{"formula": "monoclinic ReMo2S3Se3", "sg": "Cm", "case": "two-dimensional (2D) nanosheet, 2 layers thick", "xc": "PBE+D3(BJ)", "separation of the outermost nuclei along the surface normal [Å]": 9.690, "mean interlayer d-spacing [Å]": 6.232}
{"formula": "WMoSe2Te2", "sg": "P-6m2", "case": "As substituting for Se, 1 in 8", "xc": "PBE+D3(BJ)", "unit cell dimension a [Å]": 3.395, "cell length c [Å]": 12.92, "average distance from the impurity site to the 3 nearest atoms [Å]": 2.548, "relative variation of the volume per atom [%]": -1.234}
{"formula": "rhombohedral sodium bismuth sulfide (NaBiS2)", "sg": "R-3m", "case": "(11-20) facet, 8.1 Å thick film", "xc": "r²SCAN", "EA [eV]": 2.8}
{"formula": "Pd2TeSe3", "sg": "P21", "case": "(100) surface, 18.2 Å film", "xc": "GGA-PBE", "mean NN distance [Å]": 2.460, "film thickness (nucleus to nucleus) [Å]": 17.19, "smallest interatomic separation [Å]": 2.403}